Nb₂IrAl₃ in P6₃/mmc, (101̄0)-oriented surface, 8.9 Å slab by hybrid DFT (HSE06) → density of states within about 0.2 eV of the Fermi level 0.358 states/eV per atom